Al_ad on fcc Al(110) (ideal cut) was studied in r2SCAN (remark: not checked against measurements; this ideal face wouldn't be stable in equilibrium), where its harmonic TST attempt frequency for the hop across [-110] equals 17 THz and its magnitude of the imaginary phonon frequency at the diffusion saddle point, across [-110] equals 1.5 THz.
Within r2SCAN, the Li adatom on Li-terminated L12 Al3Li(100) (top atoms shifted to the lowest form found in the cut's own cell) (remark: not checked against measurements; this form of the face wouldn't be stable in equilibrium) is found to have a harmonic TST rate prefactor ν0 of 7.6 THz and a magnitude of the imaginary frequency at the transition state of 3.2 THz.
Within r2SCAN, the surface vacancy V_Ta on Si/Ta-terminated TaSi2(11-20) (C40 phase) (ideal cut, lowest-energy termination) (remark: not checked against measurements; a lower path may exist; a lower form of the defect may exist; may not be converged with the cell's size; this ideal face wouldn't be stable in equilibrium) is found to have a harmonic TST attempt frequency for the hop across [001] of 190 THz and a magnitude of the imaginary phonon frequency at the diffusion saddle point, across [001] of 1.6 THz.
Within r2SCAN, the Si vacancy on Si-terminated fluorite NiSi2(111) (ideal cut, lowest-energy termination) (remark: not checked against measurements; this ideal face wouldn't be stable in equilibrium) is found to have a harmonic TST rate prefactor ν0 of 8.9 THz and a magnitude of the imaginary frequency at the transition state of 4.4 THz.
Within r2SCAN, a surface Si vacancy on Rh/Si-terminated RhSi(010) (MnP structure) (ideal cut) (remark: not checked against measurements; a lower path may exist) is found to have a harmonic TST attempt frequency for the [100] hop of 47 THz and an absolute value of the imaginary vibrational frequency at the transition state, along [100] of 4.1 THz.
Within r2SCAN, an adsorbed Cu atom on the Al termination of C2/m CuAl(110) (ideal cut, lowest-energy termination, cell with β = 125°) (remark: not checked against measurements; its lowest form is Cu on Al's site plus Al adatom; a lower path may exist; this ideal face wouldn't be stable in equilibrium) is found to have a harmonic TST attempt frequency for the hop across [1-10] of 4.5 THz and a magnitude of the imaginary phonon frequency at the diffusion saddle point, across [1-10] of 1.5 THz.
Within r2SCAN, V_Si on the Si/Zr-terminated (111) surface of CrB-type ZrSi (ideal cut, lowest-energy termination) (remark: not checked against measurements; uses lower magnetic states in which it wasn't relaxed) is found to have a harmonic TST attempt frequency for the hop across [1-10] of 120 THz and a magnitude of the imaginary phonon frequency at the diffusion saddle point, across [1-10] of 3.1 THz.
Within r2SCAN, the Al adatom on Ca-terminated C15 Al2Ca(111) (top atoms shifted to the lowest form found in the cut's own cell) (remark: not checked against measurements; uses lower magnetic states in which it wasn't relaxed; this form of the face wouldn't be stable in equilibrium) is found to have a harmonic TST rate prefactor ν0 of 4.1 THz and a magnitude of the imaginary frequency at the transition state of 2.3 THz.
the Mo adatom on Al/Mo-terminated A15 Mo3Al(100) (ideal cut, lowest-energy termination) was studied in r2SCAN (remark: not checked against measurements; a lower path may exist; may include the magnetism of the slab's underside; uses lower magnetic states in which it wasn't relaxed; this ideal face wouldn't be stable in equilibrium), where its Vineyard attempt frequency (along the slower of two perpendicular surface axes) equals 1.5 THz and its magnitude of the saddle's imaginary frequency (along the slower of two perpendicular surface axes) equals 2.1 THz.
Within r2SCAN, the Mo self-adatom on the (321) face of BCC Mo (ideal cut) (remark: not checked against measurements) is found to have a harmonic TST attempt frequency for the hop across [-111] of 5.0 THz and a magnitude of the imaginary phonon frequency at the diffusion saddle point, across [-111] of 1.5 THz.
Within r2SCAN, the Al adatom on Al/Cu-terminated D513 Cu2Al3(11-20) (ideal cut) (remark: not checked against measurements; this ideal face wouldn't be stable in equilibrium) is found to have a harmonic TST attempt frequency for the [001] hop of 21 THz and an absolute value of the imaginary vibrational frequency at the transition state, along [001] of 3.1 THz.
Within r2SCAN, the Ni adatom on Ni/Si-terminated δ-Ni2Si(001) (ideal cut, lowest-energy termination) (remark: not checked against measurements; this ideal face wouldn't be stable in equilibrium) is found to have a harmonic TST attempt frequency for the hop across [010] of 20 THz and a magnitude of the imaginary phonon frequency at the diffusion saddle point, across [010] of 2.0 THz.
Within r2SCAN, the Al adatom on Al-terminated Cmmm Al2Ti(001) (ideal cut, lowest-energy termination, with the a axis shorter than b) (remark: not checked against measurements; this ideal face wouldn't be stable in equilibrium) is found to have a harmonic TST attempt frequency for the [100] hop of 6.1 THz and an absolute value of the imaginary vibrational frequency at the transition state, along [100] of 0.7 THz.
Within r2SCAN, Pt surface vacancy on Pt2Si(101) (I4/mmm, Pt-terminated) (ideal cut, lowest-energy termination) (remark: not checked against measurements; this ideal face wouldn't be stable in equilibrium) is found to have a harmonic TST attempt frequency for the [010] hop of 130 THz and an absolute value of the imaginary vibrational frequency at the transition state, along [010] of 0.8 THz.
Cu_ad on fcc Cu(110) (ideal cut) was studied in r2SCAN (remark: not checked against measurements), where its harmonic TST attempt frequency for the hop across [-110] equals 9.7 THz and its magnitude of the imaginary phonon frequency at the diffusion saddle point, across [-110] equals 1.6 THz.
Within r2SCAN, the Si adatom on Mo/Si-terminated A15 Mo3Si(211) (ideal cut, lowest-energy termination) (remark: not checked against measurements; a lower path may exist; this ideal face wouldn't be stable in equilibrium) is found to have a harmonic TST attempt frequency for the [01-1] hop of 12 THz and an absolute value of the imaginary vibrational frequency at the transition state, along [01-1] of 3.9 THz.